First-principles data

compound  space group  system  theory  result
Fe(BF4)F  C2/c  (001) surface, ending in half a plane of Fe over F  r2SCAN+U  out-of-plane displacement of outer iron atoms (positive away from the slab centre) -1.41 Å
Ba2LaAg5S6  C2/m  (10-1) surface, ending in Ag over AgS  DFT-r2SCAN  out-of-plane displacement of outer silver atoms (positive away from the slab centre) -0.31 Å
RuAl2  Fddd  (001) surface, ending in RuAl2 over RuAl2  DFT-r2SCAN  out-of-plane displacement of outer ruthenium atoms (positive away from the slab centre) -0.07 Å; out-of-plane displacement of outer aluminum atoms (positive away from the slab centre) 0.08 Å
Bi2Y6SbTe3  C2/m  (001) slab, outermost layer half a layer of Te, subsurface Y and Bi  r2SCAN+rVV10  out-of-plane displacement of outer tellurium atoms (positive away from the slab centre) 0.02 Å
NbRhCa2O6  P21/c  (010) slab, outermost layer half a layer of O, subsurface half a layer of O, Ca, O, RhNb, O, Ca, 2 O, 2 O and Ca  DFT-r2SCAN  out-of-plane displacement of outer oxygen atoms (positive away from the slab centre) -0.07 Å
ZnYAsO  P4/nmm  (001) slab, outermost layer half a layer of Zn, subsurface As  DFT-r2SCAN  out-of-plane displacement of outer zinc atoms (positive away from the slab centre) -0.79 Å
GaPtY  Pnma  (101) slab, outermost layer YPt, subsurface Y  DFT-r2SCAN  out-of-plane displacement of outer yttrium atoms (positive away from the slab centre) -0.15 Å; out-of-plane displacement of outer platinum atoms (positive away from the slab centre) -0.40 Å
Ta2LaLi2O7  I4/mmm  (103) slab, outermost layer half a layer of O, subsurface O and Li  DFT-r2SCAN  out-of-plane displacement of outer oxygen atoms (positive away from the slab centre) 0.08 Å
Ag3AsSe3  R3c  (11-20) slab, outermost layer Ag, subsurface AgSe  DFT-r2SCAN  out-of-plane displacement of outer silver atoms (positive away from the slab centre) -1.03 Å
Y5Mg24  I-43m  (110) surface, ending in 2 Mg over YMg2  DFT-r2SCAN  out-of-plane displacement of outer magnesium atoms (positive away from the slab centre) -0.21 Å
Al3Ni2La  Cmcm  (110) slab, outermost layer Al, subsurface La  DFT-r2SCAN  out-of-plane displacement of outer aluminum atoms (positive away from the slab centre) -0.09 Å
LiCrSi2O6  P21/c  (010) surface, ending in half a plane of Li2O4 over CrSi2O2, O, O, O, O, CrSi2O2 and Li2O4  r2SCAN+U  out-of-plane displacement of outer lithium atoms (positive away from the slab centre) 0.46 Å; out-of-plane displacement of outer oxygen atoms (positive away from the slab centre) 0.02 Å